DFT results

* bare Ru(0001), reaction Hf(OtBu)4 → Hf(OtBu)3* + OtBu* (Hf(OtBu)4 = tetrakis(tert-butoxo)hafnium) at a full inhibitor layer of butanal (bound by butanal → C4H7O* + ½ H2; 3.8 per nm²), less one molecule per cell,, 1.57 nm² cell: r2SCAN+rVV10 (remark: an unconfirmed saddle; the inhibitors move aside, over an unknown barrier) Bader charge of the reacting Ru atom at the transition state 0.21 e, Bader charge of the reacting Hf atom at the transition state 2.64 e, Bader charge of the reacting O atom at the transition state -1.13 e